Computed values

r2SCAN meta-GGA run on trigonal Ti₉N (space group No. 162) finished: net magnetic moment = 0.00 μB per atom